Formula; Symmetry; Functional; Remark; Result
HfSn3S7Se; #8; HSE06+D3(BJ); -; "calculated maximum bandgap in the neighbourhood of the Fermi energy 0.799 eV; calculated occupied-unoccupied gap 0.799 eV"
MnPdAu4Ni6; #25; PBEsol; doubtful; magnetic moment 0.53 μ_B/atom
Zr3Rh2PdAlIn2; #38; PBEsol; -; volume 18.1 Å³/atom
Ag5Cu4; #139; MACE-MPA-0 (machine-learned potential); -; volume 15.4 Å³/atom